DFT results

| compound | symmetry | theory | atomic volume [A^3/atom] |
|---|---|---|---|
| MoAuZn | P4mm | HISS+SOC | 15 |
| ordered Cd<sub>0.25</sub>Zn<sub>0.75</sub>S<sub>0.25</sub>Te<sub>0.75</sub> | #38 | PBEsol | 27 |